First-principles data

Crystal  Case  Method  Remark  Core-level O 1s binding-energy shift (relative to O bonded to 2 O in gaseous O3) [eV]
hydroxylated α-cristobalite SiO2(101) (single silanols, 4.9 OH/nm²)  O atom (in C5H5FeO3; bonded to 2 O) of the adsorbed product of the step O-Fe(C5H5)* + O3 → O-Fe(C5H5O3)* (earlier: FeCp2 binds at O-H and loses Cp as CpH), coverage 0.61 per nm²  HSE06 ΔSCF on r2SCAN+rVV10 geometries  not checked against measurements; the product may have lower forms; less sure, as electrons probably drifted into a level that the hole pulls down  -7.10